DFT results

Within r²SCAN+U, cubic Cr3Ni2RbCsO12 in No. 198 is found to have an energy of formation of -1.77 eV/atom. rhombohedral InCdSbTe in No. 160 (ISPIN = 1) was studied in r2SCAN meta-GGA, where its energy of formation equals -0.28 eV/atom. chalcopyrite CdGeP2 in I-42d was studied in r2SCAN meta-GGA, where its energy of formation equals -0.17 eV/atom. In experiments on CdGeP2 (I-42d), the formation enthalpy is -97.2 kJ/mol. Within HSE06 hybrid DFT, zinc-blende ruthenium carbide is found to have an energy of formation of 0.37 eV/atom. Within r2SCAN meta-GGA, Ba9La2Ti12O36 in Cm is found to have an energy of formation of -3.43 eV/atom. Within r2SCAN meta-GGA, tetragonal Zr4O5N in No. 111 is found to have an energy of formation of -3.10 eV/atom. monoclinic Cd3Sb2O8 in No. 15 was studied in r2SCAN meta-GGA, where its energy of formation equals -1.44 eV/atom. WAs2Te2 in P3m1 was studied in r²SCAN+rVV10, where its energy of formation equals -0.03 eV/atom. tetragonal CuNbZrSi2As2 in No. 129 was studied in r2SCAN meta-GGA, where its energy of formation equals -0.64 eV/atom. Within rev-vdW-DF2, monoclinic diboron tetrafluoride in No. 14 is found to have an energy of formation of -2.42 eV/atom. orthorhombic K5Te in No. 59 was studied in r2SCAN meta-GGA, where its energy of formation equals -0.52 eV/atom. Within r2SCAN meta-GGA, tetragonal Al2CdMgAc in No. 119 is found to have an energy of formation of -0.35 eV/atom.